the second saddle point on the aqueous H2O2 cleavage path of the Sn-O bond of SnF3-OSn(OH)3 (cluster model of SnO2) with the H2O2 O-O bond unbroken (3 further explicit waters, etchant at 1 mol/L, a path on which the metal first binds the new group; at this point: 2 H transfers) was studied in B3LYP-D4/C-PCM, where its Sn-O distance (bond to the leaving group) equals 2.023 Å and its magnitude of the imaginary frequency equals 480 cm-1.
Within B3LYP-D4/C-PCM, the third transition state in the aqueous cleavage of the Sn-O bond of Sn(OH)3-OIn(OH)2(H2O) (a cluster model of an oxide of In, Ga, Zn or Sn, such as IGZO or ITO) by HF with H3O⁺ (3 further explicit waters, etchant at 1 mol/L, its parts already together, a path on which the metal first binds the new group; at this point: Sn-O breaks) is found to have a Sn-O distance (bond to the leaving group) of 2.867 Å and a magnitude of the imaginary frequency of 112 cm-1.
the SnO2 cluster model Sn(OH)2F-OSn(OH)3 in the intermediate state of its Sn–O bond-breaking reaction with H3PO4 in water (3 further explicit waters, etchant at 1 mol/L, a path on which the metal first binds the new group; at this point: with the bond whole and a new group other than water on the metal) was studied in B3LYP-D4/C-PCM, where its Sn-O distance (bond to the leaving group) equals 2.122 Å.
the gas-phase protolysis Sn(CH3O)3(CH3) + CH3OH → Sn(CH3O)4 + CH4 was studied in ωB97X-D3(BJ), where its Sn-O distance (new bond in the first product) equals 1.94 Å, its Sn-O Mayer bond order (new bond in the first product) equals 0.92, its Hirshfeld charge on the Sn in the first product equals 0.80 e, its H-C distance (new bond in the second product) equals 1.10 Å and its H-C Mayer bond order (new bond in the second product) equals 1.00.
SnF3–OSi(OH)3 in aqueous solution (starting structure, before any attack on the bond at the dash) was studied in B3LYP-D4/C-PCM, where its Sn-O distance (bond to the leaving group) equals 1.927 Å.
Within B3LYP-D4/C-PCM, the first-order saddle point in the aqueous H3O⁺ acid hydrolysis of the Sn-O bond of the SnF3-OSn(OH)3 cluster modelling SnO2 (3 further explicit waters, etchant at 1 mol/L, hydrolysis; at this point: Sn-O breaks and H transfer) is found to have a Sn-O distance (bond to the leaving group) of 3.325 Å and a magnitude of the imaginary frequency of 72 cm-1.